Simulation summary

Q: What does optB88-vdW//rev-vdW-DF2 give for the bond-breaking step CH3CH2OH* → CH3CH2O* + H* on fluorine-precovered rhodium (111), 9.9 F nm⁻² (in-plane cell area 1.01 nm²) (remark: the same calculation in rev-vdW-DF2 missed its lab check on clean surfaces' barriers; the barrier may be too high, as the path starts above the reactants' lowest state)?
A: The reaction barrier measured from the adsorbed reactant is 2.13 eV, the transition-state energy relative to the separately adsorbed products is 1.30 eV, the apparent activation barrier, referenced to the gas-phase reactant is 0.36 eV and the ΔETS relative to the clean surface (gas-phase reference for both) is 0.33 eV.

Task: estimate the optB88-vdW//rev-vdW-DF2 result for the reaction HCHO* → CH2* + O* on Mo(110) precovered with 1.8 CH2CHCHCH2 per nm² (1.12 nm² cell) (remark: the same calculation in rev-vdW-DF2 missed its lab check on clean surfaces' barriers; the layer has a lower arrangement that the search missed).
Answer: reaction barrier measured from the adsorbed reactant 0.48 eV, transition-state energy relative to the separately adsorbed products 2.02 eV and ΔETS relative to the clean surface (gas-phase reference for both) 0.00 eV

Q: What does r²SCAN+rVV10//rev-vdW-DF2 give for Cl atom transfer from adsorbed Al(C2H5)3Cl to the Al-terminated NiAl(100) surface, leaving Al(C2H5)3* (remark: the same calculation in rev-vdW-DF2 missed its lab check)?
A: The reaction barrier measured from the adsorbed reactant is 0.75 eV.

Q: What does rev-vdW-DF2 give for H abstraction from the hfac ligand, Ir(hfac)(CO)2* → Ir(CF3C(O)CC(CF3)O)(CO)2* + H*, on Si-covered Ir(211) (2.2 nm⁻²) (1.82 nm² cell, hfac: hexafluoroacetylacetonate) (remark: this method missed its lab check on clean surfaces' barriers)?
A: The reaction barrier measured from the adsorbed reactant is 0.73 eV and the apparent activation barrier, referenced to the gas-phase reactant is -2.69 eV.